First-principles data

According to CCSD(T)//ωB97X-D3(BJ), the gas-phase dissociative electron attachment e⁻ + TiF3(OH) → TiF2(OH)⁻ + F (remark: not checked against measurements; spin-contaminated) has a thermochemical threshold energy at 0 K of 5.13 eV.
According to r²SCAN+rVV10 on rescaled rev-vdW-DF2 geometries, a ferromagnetic Ni(111) slab with one In-for-Ni substitution 2.0 Å below the surface (remark: the same calculation in rev-vdW-DF2 missed its lab check on pure metals) has a substitution energy (In taken from gaseous InH3 minus 3/2 H2, Ni returned to ferromagnetic solid Ni) of -1.59 eV and a segregation energy (from the like site 4.0 Å deep, negative if this site is favored) of -0.02 eV.